Computed values

Q: What does HSE give for VPbRbCl₆ [P312, #149]?
A: The calculated minimum direct energy gap is 2.52 eV and the calculated electronic band gap Eg with SOC included is 2.47 eV.

Task: estimate the HSE result for Ag3RuBr2F6 [C2/m].
Answer: calculated minimum direct energy gap 1.00 eV

Q: What does HSE give for Na₂(H₂SeO₃)(SeO₄)·H₂O [Cmc2₁, #36]?
A: The calculated minimum direct energy gap is 6.36 eV and the calculated electronic band gap Eg with SOC included is 6.31 eV.

Task: estimate the HSE result for InAg₃F₆ [R3̄c, #167].
Answer: calculated minimum direct energy gap 2.85 eV and calculated electronic band gap Eg with SOC included 2.76 eV

Q: What does HSE give for C₁₅H₁₂BrFN₂O₄ [P1, #1]?
A: The calculated minimum direct energy gap is 3.94 eV and the calculated electronic band gap Eg with SOC included is 3.90 eV.

Q: What does HSE give for SrGaO(BO3) [Pccn]?
A: The calculated minimum direct energy gap is 5.73 eV and the calculated electronic band gap Eg with SOC included is 5.73 eV.

Q: What does HSE give for C₄H₃N₃ [Pc, #7]?
A: The calculated minimum direct energy gap is 5.54 eV and the calculated electronic band gap Eg with SOC included is 5.41 eV.

Task: estimate the HSE result for VP2O7 [P21].
Answer: calculated minimum direct energy gap 2.79 eV

Task: estimate the HSE result for HfMgNa₂S₄ [P2/m, #10].
Answer: calculated minimum direct energy gap 2.24 eV, calculated electronic band gap Eg with SOC included 2.21 eV and calculated SOC-corrected minimum direct gap 2.21 eV

Q: What does r2SCAN+U give for Sr₃CeC₃O₁₃P [R3m, #160]?
A: The calculated minimum direct energy gap is 2.03 eV.

Task: estimate the HSE result for Ag2MgFeF7 [Imma].
Answer: calculated minimum direct energy gap 3.55 eV

Q: What does r2SCAN+rVV10 give for HgTlSbS₃ [P2₁/m, #11]?
A: The calculated minimum direct energy gap is 1.14 eV and the calculated electronic band gap Eg with SOC included is 1.08 eV.

Task: estimate the HSE result for Ag2CdSiSeS3 [Cm].
Answer: calculated minimum direct energy gap 2.01 eV and calculated electronic band gap Eg with SOC included 1.85 eV

Task: estimate the HSE result for GaPb₂NaBr₆ [R3, #146].
Answer: calculated minimum direct energy gap 3.41 eV, calculated electronic band gap Eg with SOC included 2.18 eV and calculated SOC-corrected minimum direct gap 2.37 eV

Task: estimate the HSE result for MgLa₂SiO₆ [R3̄, #148].
Answer: calculated minimum direct energy gap 5.61 eV and calculated electronic band gap Eg with SOC included 5.41 eV

Q: What does HSE give for K₃HSe₂O₈ [C2/c, #15]?
A: The calculated minimum direct energy gap is 5.92 eV and the calculated electronic band gap Eg with SOC included is 5.92 eV.

Q: What does HSE give for VP₄O₁₂ [C2/c, #15]?
A: The calculated minimum direct energy gap is 2.79 eV.

Task: estimate the HSE result for In₃AsS₃ [Cm, #8].
Answer: calculated minimum direct energy gap 1.31 eV and calculated electronic band gap Eg with SOC included 1.25 eV

Task: estimate the HSE result for Rb3CeBi3S8 [R-3m].
Answer: calculated minimum direct energy gap 2.19 eV, calculated electronic band gap Eg with SOC included 1.94 eV and calculated SOC-corrected minimum direct gap 2.05 eV

Task: estimate the HSE result for UThNa₂N₄ [P2/m, #10].
Answer: calculated minimum direct energy gap 2.43 eV, calculated electronic band gap Eg with SOC included 1.96 eV and calculated SOC-corrected minimum direct gap 2.26 eV

Task: estimate the GW (G₀W₀@r2SCAN) result for Ge2SeS3 [Cm].
Answer: calculated minimum direct energy gap 3.51 eV, quasiparticle weight at the valence band maximum 0.76, renormalisation factor Z at the conduction-band minimum 0.79, calculated electronic band gap Eg with SOC included 3.40 eV and calculated SOC-corrected minimum direct gap 3.51 eV

Q: What does r²SCAN give for SnRb₂H₄ [P2₁/m, #11]?
A: The calculated minimum direct energy gap is 2.38 eV and the calculated electronic band gap Eg with SOC included is 2.36 eV.

Q: What does HSE give for AgHoTe₂ [P4̄2₁m, #113] (remark: 4f levels left out)?
A: The calculated minimum direct energy gap is 1.45 eV, the calculated electronic band gap Eg with SOC included is 1.34 eV and the calculated SOC-corrected minimum direct gap is 1.38 eV.

Task: estimate the HSE result for Na4Pd3O8 [R-3m].
Answer: calculated minimum direct energy gap 2.62 eV and calculated electronic band gap Eg with SOC included 2.63 eV

Q: What does HSE give for Nb₃Na₂Cl₉ [C2/m, #12]?
A: The calculated minimum direct energy gap is 1.48 eV and the calculated electronic band gap Eg with SOC included is 1.45 eV.

Task: estimate the HSE result for PaCrPdO₆ [P3̄1c, #163].
Answer: calculated minimum direct energy gap 2.28 eV and calculated electronic band gap Eg with SOC included 2.29 eV

Q: What does HSE give for BaS₄O₁₃ [C2/c, #15]?
A: The calculated minimum direct energy gap is 7.05 eV and the calculated electronic band gap Eg with SOC included is 7.05 eV.

Task: estimate the r2SCAN+rVV10 result for SnTeS₄ [C2/m, #12].
Answer: calculated minimum direct energy gap 1.27 eV and calculated electronic band gap Eg with SOC included 0.74 eV

Task: estimate the HSE result for PtCs₂TeSe [Imm2, #44].
Answer: calculated minimum direct energy gap 2.42 eV, calculated electronic band gap Eg with SOC included 1.82 eV and calculated SOC-corrected minimum direct gap 2.34 eV

Task: estimate the HSE result for C₁₀H₁₃ClN₂O₄ [P2₁, #4].
Answer: calculated minimum direct energy gap 3.63 eV and calculated electronic band gap Eg with SOC included 3.59 eV

Q: What does HSE give for Zn₃MgCsP₃ [Pmm2, #25]?
A: The calculated minimum direct energy gap is 1.32 eV and the calculated electronic band gap Eg with SOC included is 1.30 eV.

Q: What does HSE give for NaLi5F6 [C2/m]?
A: The calculated minimum direct energy gap is 10.75 eV and the calculated electronic band gap Eg with SOC included is 10.73 eV.